DFT results

r2SCAN run on ordered Ba₀.₅Sr₀.₅As in P6₃/mmc, no. 194 finished: high-frequency dielectric constant ε∞ (r2SCAN) = 8.60
r²SCAN+rVV10 run on ZnZrTe in P4/nmm finished: volumetric mass density = 7.26 g cm⁻³, energy above the convex hull of competing phases = 238 meV/atom, cohesive energy Ec = 3.90 eV per atom, electronic DOS g(EF) = 0.83 per eV per atom
r2SCAN run on Pb3WO6 in R3 finished: E_form = -1.7 eV per atom
PBEsol run on Ba3Ca2Au2Te2 in R-3m, wavelength: 633, thickness: 10 finished: b* (yellowness/blueness) = -14, chroma √(a*² + b*²) = 29, solar absorption efficiency of a flat surface = 59 %, VLT of a 10 nm film = 74 %, energy width of the hyperbolic regime = 0.00 eV